First-principles data

At the LAK on r2SCAN geometries level, an O atom (neighbours Ga at 1.83 Å (which has 4 O), Zn at 1.87 Å (3 O), In at 2.16 Å (4 O); 2.63 Å from the defect) at an O vacancy holding two H (charge +1; as H2; the missing O was bonded to 1 In, 1 Ga and 1 Zn; nearest metals In at 2.1 Å, Zn at 2.4 Å, Zn at 2.9 Å, Ga at 3.0 Å and Ga at 3.2 Å) in a-InGaZnO4 model prepared by cooling at 3 K/ps (remark: a learned potential made the glass; it may ionize in a larger cell; this form is never the stable one in HSE06) shows a net s spin on the atom (in its PAW sphere) of 0.010 electrons and a net p spin on the atom (in its PAW sphere) of 0.040 electrons.